Simulation summary

| formula | space group | system | theory | remark | result |
|---|---|---|---|---|---|
| Sc5MoN6 | C2/m | O substituting for N (site 2 of 2), 1 in 18 | r²SCAN | - | cell length a 5.441 angstrom; b-axis length 9.422 angstrom; unit-cell parameter c 5.446 angstrom; mean distance between the dopant and its 6 nearest neighbours 2.273 angstrom; relative change in volume per atom 0.041 % |
| ordered Ga1.5Al0.5NP | Amm2, orthorhombic | - | r²SCAN | - | cell length a 3.505 angstrom; b-axis length 7.066 angstrom; unit-cell parameter c 9.872 angstrom |
| orthorhombic CuGeO3 | Pmma, orthorhombic | O-site N (3-fold site), 1 in 18 | r2SCAN+D3(BJ) | not the ground state | cell length a 8.318 angstrom; b-axis length 2.939 angstrom; unit-cell parameter c 4.810 angstrom; mean distance between the dopant and its 3 nearest neighbours 1.861 angstrom; relative change in volume per atom 0.203 % |
| alpha-Bi8K2Se13 | - | - | HSE06 | - | cell length a 4.178 angstrom; b-axis length 12.30 angstrom; unit-cell parameter c 13.92 angstrom |
| V2O5 | P-1, triclinic | vanadium-site As (5-fold site), 1 in 8 | rVV10 | - | cell length a 4.285 angstrom; b-axis length 6.619 angstrom; unit-cell parameter c 6.652 angstrom; mean distance between the dopant and its 5 nearest neighbours 1.834 angstrom; relative change in volume per atom -1.024 % |
| Nb3TiC2N2 | R3m, rhombohedral | - | r²SCAN | - | cell length a 3.119 angstrom; unit-cell parameter c 30.64 angstrom |
| AlTi7 | Fm-3m, cubic | Al-site Ga, 1 in 4 | r²SCAN | - | cell length a 8.157 angstrom; mean distance between the dopant and its 12 nearest neighbours 2.876 angstrom; relative change in volume per atom -0.298 % |
| Cd2Zn3S5 | Cm | Sb substituting for S (next to 4 Zn), 1 in 15 | r²SCAN | - | cell length a 6.915 angstrom; b-axis length 19.98 angstrom; unit-cell parameter c 3.974 angstrom; mean distance between the dopant and its 4 nearest neighbours 2.576 angstrom; relative change in volume per atom 2.667 % |